{"formula": "tetragonal K3MnCl5", "sg": "I4/mcm", "xc": "HISS", "average electron effective mass [mₑ]": 0.44}
{"formula": "cubic silver phosphide (Ag3P)", "sg": "Pm-3m", "xc": "revTPSS", "average electron effective mass [mₑ]": 0.28}
{"formula": "triclinic H2InCl5", "sg": "P1", "case": "in the unit cell of H2GaCl5", "xc": "rev-vdW-DF2", "average electron effective mass [mₑ]": 0.73}
{"formula": "cubic Cs3SO4H", "sg": "P-43m", "case": "in the unit cell of Cs3SO4F", "xc": "DFT-PBEsol", "average electron effective mass [mₑ]": 0.51}
{"formula": "C8H4Cl2N2", "sg": "C2/c", "xc": "rVV10", "average electron effective mass [mₑ]": 3.59}
{"formula": "rhombohedral BeCd3S2Te2", "sg": "R3m", "xc": "HISS", "average electron effective mass [mₑ]": 0.18}
{"formula": "La2TaNbO8", "sg": "P2", "case": "+0.75% shear strain between [100] and [010]", "xc": "hybrid DFT (HSE06)", "average electron effective mass [mₑ]": 2.57}
{"formula": "orthorhombic Cd3Mg2S4Se", "sg": "Imm2", "xc": "SOGGA", "average electron effective mass [mₑ]": 0.28}
{"formula": "cubic ordered Mg0.25Hg0.75S", "sg": "P-43m", "xc": "DFT-PBEsol", "average electron effective mass [mₑ]": 0.05}
{"formula": "monoclinic LaAg5S4", "sg": "C2/m", "xc": "DFT (r2SCAN)", "average electron effective mass [mₑ]": 0.14}
{"formula": "tetragonal osmium tetroxide (OsO4)", "sg": "I-42m", "xc": "HSE06+D3", "average electron effective mass [mₑ]": 1.89}
{"formula": "cadmium chloride (CdCl2)", "case": "sheet", "xc": "DFT (r2SCAN)", "average electron effective mass [mₑ]": 0.47}
{"formula": "trigonal HfSn2SSe5", "sg": "P3m1", "case": "uniaxial strain ε = -0.75% along [1-100]", "xc": "r2SCAN+D3(BJ)", "remark": "doubtful", "average electron effective mass [mₑ]": 0.41}
{"formula": "Sr2RuBiO6", "sg": "Fm-3m", "xc": "DFT (r2SCAN)", "average electron effective mass [mₑ]": 1.74}
{"formula": "21H-silicon carbide", "case": "biaxially strained by -2% in the (0001) plane", "xc": "DFT-PBEsol", "average electron effective mass [mₑ]": 0.50, "measured": "unstrained SiC (alpha, wurtzite, P63mc): electron mass = 0.6 m_e (300 K)"}
{"formula": "monoclinic CuAgSc2S3Te", "sg": "Cm", "xc": "vdW-DF", "average electron effective mass [mₑ]": 1.06}